Relaxed structures from a DFT study of the reaction HCOOH* → CHOH* + O* on Mo(110) precovered with 1.8 CH2CHCHCH2 per nm²

They can include metastable forms and reference structures, such as a clean host or a free molecule. Learned potentials proposed many of the starting structures, and made any amorphous part.

A slab (C8H12Mo64), relaxed in rev-vdW-DF2 with the first 32 atoms held:
84
Lattice="10.9074 0 0 -3.6358 10.2836 0 0 0 22.5" pbc="T T F"
Mo 0 0 6
Mo 2.727 0 6
Mo 5.454 0 6
Mo 8.181 0 6
Mo -0.909 2.571 6
Mo 1.818 2.571 6
Mo 4.545 2.571 6
Mo 7.272 2.571 6
Mo -1.818 5.142 6
Mo 0.909 5.142 6
Mo 3.636 5.142 6
Mo 6.363 5.142 6
Mo -2.727 7.713 6
Mo 0 7.713 6
Mo 2.727 7.713 6
Mo 5.454 7.713 6
Mo 0.909 1.285 8.226
Mo 3.636 1.285 8.226
Mo 6.363 1.285 8.226
Mo 9.089 1.285 8.226
Mo 0 3.856 8.226
Mo 2.727 3.856 8.226
Mo 5.454 3.856 8.226
Mo 8.181 3.856 8.226
Mo -0.909 6.427 8.226
Mo 1.818 6.427 8.226
Mo 4.545 6.427 8.226
Mo 7.272 6.427 8.226
Mo -1.818 8.998 8.226
Mo 0.909 8.998 8.226
Mo 3.636 8.998 8.226
Mo 6.363 8.998 8.226
Mo 4.528 2.549 10.434
Mo 0.905 5.146 10.45
Mo 5.442 7.69 10.434
Mo 1.834 10.268 10.444
Mo 0.022 0.003 10.471
Mo 2.737 0 10.483
Mo 1.812 2.595 10.457
Mo 7.276 2.559 10.461
Mo 9.978 2.591 10.486
Mo -1.812 5.138 10.459
Mo 3.645 5.129 10.479
Mo 6.396 5.125 10.459
Mo -0.019 7.728 10.489
Mo 2.723 7.71 10.464
Mo 8.169 7.732 10.46
Mo 4.567 10.264 10.469
Mo 3.723 1.262 12.545
Mo 6.431 1.238 12.582
Mo 0.933 1.347 12.582
Mo 0.008 3.894 12.617
Mo 2.689 3.922 12.626
Mo -0.858 6.432 12.58
Mo 1.835 6.441 12.61
Mo 4.559 6.399 12.596
Mo 7.319 6.412 12.57
Mo 0.927 9.006 12.627
Mo 3.632 9.038 12.65
Mo 9.088 1.297 12.653
Mo 5.445 3.837 12.666
Mo 6.354 8.994 12.688
Mo 8.152 3.9 12.773
Mo -1.847 9.067 12.761
C 4.122 3.698 14.548
C 1.381 0.107 14.582
C 5.205 4.694 14.627
C 7.699 5.15 14.621
C 5.066 8.98 14.597
C 6.152 9.973 14.596
H 1.094 1.203 14.677
H 7.382 6.234 14.705
H 3.116 4.148 14.77
C 6.583 4.217 14.771
H 4.063 9.436 14.806
C 7.524 9.481 14.765
H 9.559 0.758 14.853
H 4.952 5.739 14.921
H 4.26 2.765 15.113
H 5.214 8.082 15.212
H -1.377 10.237 15.222
H 8.572 5.011 15.268
H 6.739 3.316 15.374
H 7.663 8.611 15.418
